LDA predicts that HfS [P63mc] has a mean atomic volume of 19 Å³ per atom.

PBEsol predicts that Sc2HfNbAg4 [Pmm2] has a mean atomic volume of 18 Å³ per atom.